According to r2SCAN, a (001) slab of Sc6 Se1 Te2 (C2/m, monoclinic) (Sc termination above Se) has a WF of 3.24 eV.
According to r2SCAN, a (111) slab of cubic ruthenium diselenide (3 Se termination above Se) has a WF of 5.40 eV.